Simulation summary

Calculations on an O atom (bonded to 2 In and 2 Zn; 3.79 Å from the defect) at interstitial H (charge -1; as a hydroxyl; nearest metals Zn at 2.3 Å, In at 2.6 Å, Zn at 2.9 Å, In at 2.9 Å and Ga at 2.9 Å) in underdense amorphous InGaZnO4 of density 5.53 g/cm³ with LAK on r2SCAN geometries (remark: such values missed their lab check; a learned potential made the glass; metals trap two of the electrons, and in HSE06 such forms are almost never as stable as charge +1) yield a quadrupole coupling C_Q of ¹⁷O of 1.69 MHz.